SrCa2TeO6 (space group P-1) | DFT (r2SCAN) | ρ 4.81 g/cm^3 | cohesive energy E_c 5.13 eV per atom
Ba2CrTaO6 (space group Fm-3m) | r²SCAN+U | volume 13.1 Å³/atom
CuMn2Sb2O6(OH)4 (space group P21/c) | PBE0 | magnetic moment 0.00 μ_B/atom
Ca4MnBN6 (space group I-42m) | DFT (r2SCAN) | formation enthalpy -0.63 eV per atom
Tl2CuBrF3 (space group Aea2) | a test of r²SCAN's magnetic order (no splitting calculated) | HSE06-calculated average altermagnetic (AM) splitting of opposite-spin bands 0.000 eV
Cs2BeMn2Se4 (space group P4_2/nnm), element: Mn | r²SCAN+U+V | average Hubbard interaction ⟨U⟩ by the linear-response (LR) method at the r2SCAN level 5.00 eV | average intersite interaction V with the ligands from r2SCAN linear-response theory 0.25 eV
CsPSO6 (space group P2_1/m) | DFT (r2SCAN) | formation enthalpy -1.86 eV per atom
Bi3SeS2I3 (space group P31m) | r²SCAN+D4 | volume 33.9 Å³/atom
Ta2NbN3 (space group P-62m) | DFT (r2SCAN) | ρ 12.09 g/cm^3 | cohesive energy E_c 7.48 eV per atom | total density of states (TDOS) at E_F 0.10 per eV per atom
BiGa(BO3)2 (space group R-3) | DFT (PBE) | calculated band gap 3.87 eV
Sr2CaUO6 (space group C2/m) | DFT (r2SCAN) | formation enthalpy -3.38 eV per atom
RbTlBr3 (space group P4/mmm) | hybrid DFT (HSE06) | calculated min. direct gap 3.02 eV
Mn2PdPt (space group Pmmm) | DFT (r2SCAN) | ρ 11.63 g/cm^3 | ΔE vs. competing phases -9 meV per atom | cohesive energy E_c 4.72 eV per atom | total density of states (TDOS) at E_F 0.10 per eV per atom
Ti2FeNiSb2 (space group P-4m2) | DFT (r2SCAN) | formation enthalpy -0.57 eV per atom
ZrPtBe (space group P6_3/mmc), spin-restricted | DFT (r2SCAN) | volume 15.7 Å³/atom
Ca4FeSe5 (space group R-3m) | DFT (r2SCAN) | magnetic moment 0.00 μ_B/atom
RbRuF6 (space group R-3m) | DFT (r2SCAN) | ρ 3.84 g/cm^3 | ΔE vs. competing phases -178 meV per atom | cohesive energy E_c 3.93 eV per atom
CaNi2(BO3)2 (space group Pnnm) | r²SCAN+U | ρ 4.21 g/cm^3
K35F37 (space group P-1) | r²SCAN+rVV10 | calculated band gap 1.87 eV
wolframite InTaO4 (space group P2/c) | DFT (r2SCAN) | electronic contribution to the dielectric constant from r2SCAN 4.48
Li2Co2(PO4)(P2O7) (space group P1) | r²SCAN+U | magnetic moment 0.00 μ_B/atom
Rb2Mn7S8 (space group C222) | DFT (PBE) | volume 23.0 Å³/atom
ScTi2Co4Sn (space group I4/mmm) | DFT (r2SCAN) (remark: the magnetic order is undecided) | maximum magnetic moment on an individual atom 1.32 Bohr magnetons | saturation magnetisation μ_0M_s 0.00 T | unsigned degree of spin polarisation at E_F 0.0 % | energy change from FM to the most stable non-FM ordering -0.7 meV per magnetic atom
Zr2Mn3Sn (space group R-3m) | DFT (PBE) | volume 16.8 Å³/atom